Simulation summary

According to r2SCAN, IrRhPt4Al8 [P2/m, monoclinic] has an average distance between Rh and its 14 nearest neighbours of 2.770 Å and an average distance between Ir and its 14 nearest neighbours of 2.772 Å.